PtNiCu2Al6 (space group P3m1) by vdW-DF-cx (remark: doubtful: it includes the strain energy of another functional's geometry) => energy of formation -0.46 eV/atom
CoNi2AuIn2 (space group P-4m2) by DFT-r2SCAN (remark: not the ground state) => energy of formation 0.06 eV/atom
SrSnZr2O6 (space group R3), at 16 GPa by MS-B86bl => computed band gap 2.72 eV
Ta2Ni7 (space group C2/m) by DFT (LDA) => density of states within about 0.2 eV of the Fermi level 0.700 states/eV per atom
Mn4Ru8SbAs3 (space group Pm-3m) by vdW-DF => computed band gap 0.00 eV
CS2 (carbon disulfide) (space group Cmce), P = 2 GPa by G0W0+BSE => binding energy of the lowest direct exciton 1.613 eV, refractive index at 589 nm with excitons 2.015
GaAl4N5 (space group I-4), +3% uniaxial strain along [110] by PET-OMat-S (machine-learned potential) => energy relative to the unstrained cell 7.888 meV/atom, uniaxial stress, positive in tension 7.794 GPa
Ga2Al2BP5 (space group R3m) by PET-OMAD-S (machine-learned potential) => lowest optical phonon at the zone centre (negative if imaginary) 56.08 cm⁻¹